First-principles data

Cu3Ga2InO6 (space group C2/m) | PBEsol | mean distance from Ga to its 6 nearest neighbours 2.005 Å | mean distance from In to its 6 nearest neighbours 2.167 Å